At the PET-OMat-S (machine-learned potential) level, a free-standing 2D crystal of Bi2 Se2 Te1 (biaxial in-plane strain ε = +0.75%) shows a strain energy per atom of 0.718 meV atom⁻¹ and an average in-plane stress σ<sub>2D</sub> (+ tensile, − compressive) of 0.460 N/m. According to PBE, tetragonal Ni2 Pd1 Pt1 [#99] has a lattice parameter along the a axis of 2.716 angstrom, a unit-cell parameter c of 7.206 angstrom, a mass per unit volume of 13.08 g/cm3 and an avg. NN distance r<sub>NN</sub> of 2.541 angstrom. According to SCAN, Hf2TiVN4 [Cmmm] (remark: doubtful) has a net magnetization of 0.19 μB per atom. According to PBEsol, a free-standing 2D crystal of vanadium(IV) telluride (biaxial in-plane strain ε = +3%) has a work function φ of 4.70 eV. At the PBE level, Sm2Fe17C2 [C2/m] shows a V/N of 12.8 A^3/atom. At the PBE level, wurtzite gallium(III) phosphide [#186] (+1.5% (0001) biaxial strain) (remark: doubtful) shows a static dielectric constant κ of 12.9. Measurements on unstrained GaP (zincblende, F-43m) find a static permittivity of 11.1 (298 K). At the PBEsol level, Sc3In2AlN6 [C2/m] (-2.4% biaxial strain in the (001) plane, other dimensions held) shows a hole effective mass (harmonic mean over directions) of 0.702 m_0 and an average in-plane normal stress (+ tensile, − compressive) of -13.28 GPa. According to GFN1-xTB (tight binding), zinc-blende SiGe [F-43m] (+2.4% biaxial strain in the (110) plane) has a V/N of 23.9 A^3/atom. According to r2SCAN, tetragonal Ba2 O6 Sn1 Ti1 [#123] (at 6 GPa) (remark: doubtful) has an average electron effective mass of 0.72 m_0. At the PBEsol level, AlBP2 [P3m1] shows a hole effective mass (harmonic mean over directions) of 0.435 m_0. At the MACE-MPA-0+D3(BJ) (machine-learned potential) level, Mg2Hg4Se3Te3 [P3m1] shows a formation energy from the elements of -0.42 eV/atom. At the PBE level, rhombohedral Al1 Ga1 P1 Sb1 [#160] shows a softest optical mode frequency at q = 0 (negative if unstable) of 70.27 cm-1. According to vdW-DF2, HfO2 [C2/m] (-1.6% biaxial strain in the (100) plane) has a strain energy per atom of 6.188 meV atom⁻¹ and an average in-plane normal stress (+ tensile, − compressive) of -4.095 GPa. According to PBE, monoclinic Ga3 Mg2 O8 Sc1 [#8] (+1.5% (001) biaxial strain) has a V/N of 11.5 A^3/atom. According to PBEsol, orthorhombic Hf2 K1 La1 O6 [#38] has a ⟨ε<sub>∞</sub>⟩ of 4.566 and a long-wavelength refractive index n<sub>∞</sub> averaged over polarisation directions of 2.137. According to PBE, monoclinic Cd5 Se2 Te3 [#12] has a calculated energy band gap of 0.00 eV. Experiment gives CdSe0.4Te0.6 (alloy) a band gap of 1.32 eV (minimum of gap versus composition). At the PBEsol level, B2 YRh [#221] shows a directionally averaged resistivity–mean free path product of 14.41 10⁻¹⁶ Ω m², a Poisson's ratio (Voigt–Reuss–Hill average) of 0.358, an isotropic aggregate V<sub>P</sub> of 4.574 km s⁻¹, an isotropic aggregate V<sub>S</sub> of 2.149 km s⁻¹ and a Debye temperature from elastic wave velocities of 267.9 K. According to PBEsol, a free-standing 2D crystal of Al1 H1 O2 (-1.2% in-plane uniaxial strain perpendicular to the shortest lattice vector) has a hole effective mass (harmonic mean over directions) of 0.756 m_0, a strain energy per atom of 1.076 meV atom⁻¹ and a σ<sub>2D</sub> (uniaxial, tensile positive) of -2.032 N/m. According to HSE06@PBE, hexagonal Ag1 La3 S7 Sn1 [#173] (fixed La<sub>3</sub>AgGeS<sub>7</sub> cell) has a calculated energy band gap of 3.23 eV. At the LDA level, monoclinic Cd1 O2 Sn1 [#11] (fixed SnZnO<sub>2</sub> cell) (remark: doubtful: the gap is so narrow that the bands may be crossed or inverted) shows a calculated energy band gap of 0.13 eV. According to PBEsol, rhombohedral C2 Ta1 Ti1 [#166] (+1% strain applied along the [0001] axis) has a V/N of 10.5 A^3/atom. At the PBE level, rhombohedral Ni3 Ru1 [#166] (remark: without LO-TO splitting) shows a maximum zone-center phonon frequency (no LO-TO splitting) of 270 cm-1. At the PBEsol level, CuZr [R-3m] shows a V/N of 17.4 A^3/atom. According to HSE06, a sheet of Hf2TiSnS8 has an ionisation energy of 6.85 eV.